{"formula": "rhombohedral NiSnO3", "sg": "#148", "xc": "r2SCAN+U+rVV10", "net magnetization [μB per atom]": 0.00}
{"formula": "BiGe16Te15", "sg": "R-3m", "xc": "r2SCAN+rVV10", "net magnetization [μB per atom]": 0.00}
{"formula": "orthorhombic Cs3ScAs2", "sg": "#72", "xc": "r2SCAN", "net magnetization [μB per atom]": 0.00}
{"formula": "CuGa3As2Se2", "sg": "P-4m2", "xc": "r2SCAN", "net magnetization [μB per atom]": 0.00}
{"formula": "monoclinic Ta", "sg": "#10", "xc": "r2SCAN", "net magnetization [μB per atom]": 0.00}
{"formula": "tetragonal Na2Zn7Sn2As8", "sg": "#115", "xc": "r2SCAN+rVV10", "net magnetization [μB per atom]": 0.00}
{"formula": "monoclinic La2Ir2Al", "sg": "#15", "xc": "r2SCAN", "net magnetization [μB per atom]": 0.00}
{"formula": "rhombohedral Ti3Co4Be7Si", "sg": "#166", "xc": "r2SCAN", "net magnetization [μB per atom]": 0.13}
{"formula": "orthorhombic HfCd", "sg": "#63", "xc": "PBEsol", "net magnetization [μB per atom]": 0.00}
{"formula": "orthorhombic WRu2Os", "sg": "#59", "xc": "r2SCAN", "net magnetization [μB per atom]": 0.00}
{"formula": "Co21Cu6Al23Si4", "sg": "P-43m", "xc": "r2SCAN", "remark": "the magnetic order is undecided", "net magnetization [μB per atom]": 0.23}
{"formula": "Ca3TeSe2", "sg": "Immm", "xc": "r2SCAN+rVV10", "net magnetization [μB per atom]": 0.00}
{"formula": "orthorhombic AgSbSeS", "sg": "#62", "xc": "r2SCAN+D4", "net magnetization [μB per atom]": 0.00}
{"formula": "BeSe", "sg": "Pmna", "xc": "r2SCANh", "net magnetization [μB per atom]": 0.00}
{"formula": "KMgZrF7", "sg": "Cmcm", "xc": "r2SCAN", "net magnetization [μB per atom]": 0.00}
{"formula": "rock-salt ThN", "sg": "Fm-3m", "xc": "r2SCAN+rVV10", "net magnetization [μB per atom]": 0.00}